## AlBNP [Pmc21], +2% biaxial strain in the (001) plane
DFT-r2SCAN results
longest distance from P to its first shell of neighbours: 2.060 Å
strain normal to the (001) plane: -1.212 %